Calculated properties

Compound & Space group & System & Functional & Remark & Result \\
\hline
amorphous Ni72Al18O10 & - & melt-quenched, begun with parallel moments & LDA on PBEsol geometries & its elements have begun to separate, so it may depend on the cell's size; a learned potential made the glass & mean local moment magnitude 0.17 Bohr magnetons; maximum local moment size 0.52 Bohr magnetons \\
bare, unpassivated (110) RuAl & - & surface Ru atom (bonded to 6 Al and 4 Ru, and to Pt of the adsorbate; level with the adsorbate-free surface's top heavy atom) beside intact adsorbed Pt(MeCp)Me3, coverage 1.00 per nm² & RPBE ΔSCF on r2SCAN+rVV10 geometries & its lab check passed, but had no case like this; partly dissociated, with a bond stretched by over 18%; its calibration, in a metal, may not carry over; at best metastable, as a reacted form is lower & Ru 3d5/2 binding energy (referenced to the Fermi level, calibrated to one measured line) 278.79 eV \\
baddeleyite (ZrO$_{2}$) & - & Be replacing Zr, net spin 0 μB at charge 0 and 1 μB at charge -1, in a metastable form at charge -1 & DFT-r2SCAN & it has rearranged away from the named sites; the same atoms are lower as another defect; one charge is never the lowest (negative U); one vibration describes it poorly; from an extrapolated curve; such values missed their lab check & S (q = 0, from the q = -1 geometry) 31; S (q = -1, from the q = 0 geometry) 96 \\
indium zinc oxide (amorphous, 2 In per 1 Zn) & - & H atom (neighbours Zn at 1.62 Å (which has 3 O), Zn at 1.67 Å (3 O); nearest O at 2.72 and 2.77 Å) at interstitial H (charge -1; as H on metal; nearest metals Zn at 1.6 Å, Zn at 1.7 Å, In at 2.9 Å, In at 3.3 Å and Zn at 3.6 Å) & HSE06 on r2SCAN geometries & such values missed their lab check, which had only other elements; a learned potential made the glass; usually not the lowest form at this charge; includes a lasting rearrangement of the glass; the sign means little, as η is near 1 & electric quadrupole coupling constant C_Q of the ²H nucleus 0.051 MHz; EFG asymmetry parameter η 0.91 \\
the reaction SiCl3F* → SiCl3* + F* on Si/Ti-terminated C54-TiSi2(131) (axes a < b < c) & - & - & RPBE//rev-vdW-DF2 & not checked against measurements & reaction energy relative to isolated adsorbed species, without coadsorbate interactions -1.89 eV \\
three-pulse ALD cycle of Ni(CH2CHCH2)Cp then NH$_{3}$ then H$_{2}$ depositing Ni thermally on Ni(111) & - & doses: 10 Pa for 2 s then 100 Pa for 10 s then 100 Pa for 10 s, with 5 s purges & a mean-field microkinetic model on optB88-vdW//rev-vdW-DF2 (worse than guessing on published processes) & this model missed its lab check; the model has no sink for the precursor's carbon, so any that stays limits growth; self-limited growth, with solid C favoured & net Ni growth per cycle at 200 °C 0.34 atoms/nm² \\
ZrCl4 adsorbed on Ge(110), with one H on each top Ge atom & - & coverage 0.74 per nm², intact & RPBE-D3//r2SCAN+rVV10 & not checked against measurements & E$_{slab}$+ads − E$_{slab}$ − E$_{ads}$,free -0.44 eV \\
SiH$_{3}$Cl* → SiH$_{3}$* + Cl*, Co/Si-terminated CoSi(100), 3.2 Me-amd nm⁻² precoverage & - & 1.56 nm² cell, Me-amd: N,N'-dimethylacetamidinate & RPBE//rev-vdW-DF2 & the layer has a lower arrangement that the search missed; the clean surface's cell may differ in width & transition-state destabilisation relative to the clean surface, both energies referenced to the gas (positive = less stable) 2.18 eV \\
hydroxylated m-HfO$_{2}$($\bar{1}$11) slab carrying 2.3 terminal OH and 2.3 bridging OH groups per square nanometre & - & reaction O-H* + AlBr3 → O-AlBr2* + HBr (first ligand exchange), 1.31 nm² cell & HSE06-D3(BJ)//r2SCAN+rVV10 & other bonds change too; the saddle covers only part of the step; the saddle may be that of another motion & computed electronic gap of the thin slab model with its surface states in the TS structure 5.05 eV \\
OH-terminated α-cristobalite SiO$_{2}$(101), 4.9 single SiOH/nm² & - & reaction O-Co(C5H5)* + N2H4 → O-Co(NHNH2)* + CpH (co-reactant's ligand exchange; following O-H* + CoCp2 → O-Co(C5H5)* + CpH; the grafted Co is bonded to one O and one OH of the surface), 1.63 nm² cell & RPBE//r2SCAN+rVV10 & r2SCAN+rVV10 missed its lab check on barriers; a lower path may exist; a spin crossing wasn't calculated; its electronic state is in doubt; other bonds change too; the reference surface isn't in its lowest form & energetic span δE, max(E$_{j}$ − E$_{i}$) with state j after state i, desorption included 1.49 eV \\
surface decomposition of AlHCl2* to AlCl2* + H* on the Al termination of Ni2Al3(10-11) & - & - & rev-vdW-DF2 & - & Al–H distance in the transition state, breaking bond 3.33 Å; imaginary frequency of the transition state (magnitude, rigid slab) 36 cm^-1; net atomic Bader charges summed over the adsorbate in the transition state -1.48 e; change in forward activation energy on including zero-point energy -0.02 eV \\
cristobalite-like GeSe$_{2}$ & I$\bar{4}$2d, #122 & Au replacing Ge & r2SCAN+rVV10 with HSE06 band edges & a charge may not be stable & maximum stable charge state, q$_{max}$ 2 e; minimum stable charge q$_{min}$ -3 e \\
pristine (10$\bar{1}$0) face of GaN & - & ordered monolayer of the phosphonic acid C6H7O3P (R-PO(OH)2 → RPO3H* + H*, R = phenyl, H* on a surface anion), 2.43 molecules per nm², 2 per cell & rev-vdW-DF2 & this kind of calculation missed its lab check; such tilts were far too large; protons moved, so the layer isn't quite the equation's product & mean chain tilt from the substrate normal 29 ° \\
RuO$_{2}$/o-Hf$_{0.5}$Zr$_{0.5}$O$_{2}$/RuO$_{2}$ stack in short circuit ((001)-oriented Pca2_1 film, O-terminated (100) electrodes) & - & 10 cation planes thick, ordered alloy, rutile RuO2 strained to fit the film, abrupt single-domain model, polarization counted from cubic fluorite, at the interface that the polarization points toward & r2SCAN+rVV10 & not checked against measurements; the film reconstructed here & areal density of Zr(film)–Ru(electrode) contacts 7.6 per nm²; minimum Zr(film)–Ru(electrode) interatomic distance d$_{min}$ 2.96 Å; ⟨d⟩ of Zr(film)–Ru(electrode) contacts 3.23 Å \\
reaction of InCl$_{3}$ with HBr to form InBrCl$_{2}$ and HCl in the gas phase & - & - & PBE0-D3(BJ)//ωB97X-D3(BJ) & the same calculation in ωB97M-V missed its lab check on activation energies; the saddle lies below the separated products & activation enthalpy ΔH‡ at 298 K for the singlet pathway from isolated reactants -31.4 kJ/mol \\
GaAs & F$\bar{4}$3m, #216 & ordered alloy with antimony at a site fraction x = 1/8 on the arsenic sublattice, neutral Ga8As7Sb cell of symmetry F-43m, in shear on (111) along [11-2], other stresses relaxed & HSE06 on r2SCAN geometries & on a coarse k-mesh that may miss the band edges & E$_{LUMO}$ − E$_{HOMO}$ at the r²SCAN σ$_{max}$ (0 in case of carrier doping by the impurity) 0.00 eV \\